Within SCAN+rVV10, rhombohedral Zr$_{3}$V$_{3}$Au$_{2}$ (R32, No. 155) (remark: doubtful: it includes the strain energy of another functional's geometry) is found to have a mixing energy relative to V$_{3}$Au and Zr$_{3}$Au in the Pm$\bar{3}$n structure of 68.47 meV per atom. tetragonal Zr$_{5}$VAu$_{2}$ (P$\bar{4}$m2, No. 115) was studied in PBEsol (remark: not the ground state), where its mixing energy relative to V$_{3}$Au and Zr$_{3}$Au in the Pm$\bar{3}$n structure equals 42.36 meV per atom, its ν$_{H}$ equals 0.294, its polycrystalline P-wave velocity equals 4.783 km/s, its shear sound speed (polycrystalline) equals 2.583 km/s and its θ$_{D}$ from elastic constants equals 320.6 K.